DFT results

Task: estimate the r²SCAN+rVV10 result for BiY6Sb2Se3 (space group C2/m, monoclinic).
Answer: elastic stiffness constant C11 169 GPa, elastic stiffness constant C12 24.4 GPa, elastic stiffness constant C13 26.8 GPa, elastic stiffness constant C22 127 GPa, elastic stiffness constant C23 66.7 GPa and elastic stiffness constant C33 126 GPa

Q: What does r²SCAN give for HfTiAg2 (space group P4mm)?
A: The elastic stiffness constant C11 is 156 GPa, the elastic stiffness constant C12 is 98.6 GPa, the elastic stiffness constant C13 is 103 GPa, the elastic stiffness constant C33 is 157 GPa, the elastic stiffness constant C44 is 76.4 GPa and the elastic stiffness constant C66 is 83.0 GPa.